Q: What does HSE give for K4HgSb2 [R-3m]?
A: The computed energy gap is 1.42 eV.

Q: What does r2SCAN+rVV10 give for AgPbCl3 [R3c]?
A: The formation energy is -1.10 eV/atom.

Task: estimate the GGA-PBE result for Ba3Au [R-3m].
Answer: net magnetization 0.00 μB/atom

Task: estimate the linear response in PBEsol result for LiCuH3 [Pm-3m].
Answer: dimensionless e-ph coupling constant 0.77